* wurtzite AlN (#186), Ni on the Al site (Ni_Al), charge state +1, S = 1, approximately C_3v symmetry: PBEsol on HSE06 geometries (remark: may be spin-contaminated) sum of Al atomic spin populations 0.09 electrons, sum of N atomic spin populations 0.76 electrons, sum of Ni atomic spin populations 1.15 electrons
* α-Al2O3 (#167), Nb on the Al site (Nb_Al), 0 charge state, S = 1, near-C3 symmetry: r2SCAN on HSE06 geometries sum of Al atomic spin populations 0.05 electrons, sum of Nb atomic spin populations 1.50 electrons, sum of O atomic spin populations 0.45 electrons